First-principles data

IrPtSi<sub>2</sub> (space group Pmn2<sub>1</sub>), biaxially strained by -2% in the (001) plane by DFT (LDA) -> average DOS within approximately ±0.2 eV of the Fermi level 0.128 states/eV per atom, energy relative to the unstrained structure 15.05 meV per atom, half-trace of the in-plane stress tensor (compression negative) -8.579 GPa
C14 Laves phase Mg<sub>2</sub>Ba by revPBE -> average DOS within approximately ±0.4 eV of the Fermi level 0.813 states/eV per atom